## amorphous SiO2 on amorphous InGaZnO4 (model 2), Si atom (bonded to 4 O at 1.62 to 1.65 Å; 2.8 Å from the defect's centre; 1.1 Å into the amorphous SiO2 from the interface) at an O vacancy with added H (charge +1; 1.0 Å into the amorphous InGaZnO4 from the interface) in a stack
PBEsol ΔSCF on HSE06 geometries results
remark: atoms' shifts narrowly missed their lab check; one small model of the interface; includes a wider rearrangement of the stack; the frozen core made Si's shifts 12% too large in test molecules
Si 2p core-level shift relative to the same atom in the defect-free structure: 0.78 eV
initial-state contribution to the Si 2p core-level shift relative to the same atom without the defect: 0.70 eV
core-hole screening contribution to the Si 2p shift with respect to the same atom in the absence of the defect: 0.08 eV

## adsorbate-free Co(0001), N atom (bonded to 3 Si, and to Co of the surface) of intact adsorbed trisilylamine, θ = 1.19 nm⁻²
r2SCAN ΔSCF on r2SCAN+rVV10 geometries results
remark: not checked against measurements; at best metastable, as a reacted form is lower
shift in N 1s core ionisation energy (binding energy plus adsorbate-free surface work function) relative to nitrogen attached to 3 Si in SiH$_3$(NSi$_2$H$_6$) gas: -1.55 eV
initial-state N 1s binding energy shift (vs. N bound to 3 Si in gaseous SiH$_3$(NSi$_2$H$_6$), work function of the adsorbate-free surface added): 1.34 eV
final-state (FS) term of the N 1s CLS (ref. N bound to 3 Si in SiH$_3$(NSi$_2$H$_6$) gas, adsorbate-free surface WF added): -2.89 eV

## reaction Ir(C2H4)2(acac)* → Ir(CH3C(O)CC(CH3)O)(C2H4)2* + H* on Ir(111) precovered with 15.5 Zn per nm², 1.61 nm² cell, acac: acetylacetonate
harmonic transition-state theory on rev-vdW-DF2 results
remark: this method missed its lab check on clean surfaces' barriers; the barrier may be far too high, as the path may not begin at the reactant's lowest pose; may be too fast, as any rise to the separated fragments isn't counted
log₁₀ of the forward rate constant k$_f$ (s⁻¹) at 200 °C: -1.9
log₁₀ of the forward rate constant k$_f$ (s⁻¹) at 300 °C: 0.6
log₁₀ of the forward rate constant k$_f$ (s⁻¹) at 400 °C: 2.3
log10 of the probability of reaction per surface impingement from the gas at 300 °C: -10.9

## monoclinic ZrO$_2$ (space group P2$_1$/c, #14), defect pair of a Si atom occupying a Zr lattice site and a Ta atom occupying a Zr lattice site (SiZr–TaZr), charge 0, spin 1/2, about C1 symmetry, nucleus: Zr with 7 O at 2.04 to 2.28 Å, 3.47 Å from the atom with the most spin
PBEsol on HSE06 geometries results
remark: hardly checked against measurements for such a metal; this charge is never the stable one; the isotropic part is numerically unsure by about 3 MHz; the isotropic part lacks core polarization
⁹¹Zr isotropic hyperfine coupling constant: -6.77 MHz

## reaction ZrCp2Cl2* + SiI3* → ZrCp2Cl* + SiClI3* on Si-terminated ZrSi2(021) (axes c < a < b)
harmonic transition-state theory on r2SCAN+rVV10//rev-vdW-DF2 results
remark: the same calculation in rev-vdW-DF2 missed its lab check on barriers; close to its periodic image, so may depend on the cell's size; only an estimate, as no saddle converged
log10 of the forward reaction rate per site in s⁻¹ at unit coverages and 200 °C: -1.6
log10 of the forward reaction rate per site in s⁻¹ at unit coverages and 300 °C: 1.2
log10 of the forward reaction rate per site in s⁻¹ at unit coverages and 400 °C: 3.1
log10 of the backward rate constant in site⁻¹ s⁻¹ at 300 °C and unit coverages: 13.1

## amorphous In$_2$O$_3$ with one added Ag atom, in charge state +2, mean value across supercells
r2SCAN+rVV10 on r2SCAN geometries results
remark: not checked against measurements; a learned potential made the glass; charge or spin leaves the guest in some cells
barrier for 10 Å migration out of its deepest site: 2.63 eV

## amorphous In-Ga-Zn oxide (In:Ga:Zn = 1:4:1), Ga atom (bonded to 4 O at 1.81 to 1.92 Å) (the lower in coupling of 2 such), defect-free, quenched sample 7
HSE06 on r2SCAN geometries results
remark: such values missed their lab check; a learned potential made the glass
⁷¹Ga C_Q: -19.8 MHz

## amorphous InGaZnO4 (cooled at 270 K/ps), nearest metal to an H on metal at an O vacancy holding one H (charge -1; with two electrons trapped on metals)
LAK ΔSCF on r2SCAN geometries results
remark: not checked against measurements; a learned potential made the glass; without the cell's charged background, about 0.2 eV higher per unit of positive charge; most sites may ionize in a larger cell; most sites include a lasting rearrangement of the glass; most sites are probably less stable than at charge +1
Zn 2p binding energy minus its mean value in the defect-free film (averaged over 9 Zn sites): 0.23 eV
min. ΔBE(Zn 2p) (9 Zn sites, vs. mean Zn BE of the defect-free film): 0.00 eV
highest zinc 2p binding-energy shift among the 9 sites occupied by zinc, with that element's mean in the defect-free film taken as zero: 0.67 eV